Simulation summary

1. monoclinic HfO2, Sc_Hf-C_O complex, q = +1, S = 1, 3-coordinate O site, mean O–Hf distance 2.08 Å, near-C1 symmetry: PBEsol on HSE06 geometries (remark: the ground state is unsure) total carbon spin population 1.11 electrons, total hafnium spin population 0.20 electrons, total oxygen spin population 0.58 electrons, total scandium spin population 0.11 electrons